Calculated properties

bare, unpassivated (101) surface of the anatase polymorph of TiO2, surface O atom (bonded to 2 Ti, and to Al of the adsorbate; level with the adsorbate-free surface's top heavy atom) beside intact adsorbed AlEt3, adsorption density 0.86 nm⁻²
functional: r2SCAN+rVV10
remark: at best metastable, as a reacted form is lower
shortest bond length O-Ti: 1.87 Å
longest bond length O-Ti: 1.95 Å
bond length O-Al (to the adsorbate): 1.82 Å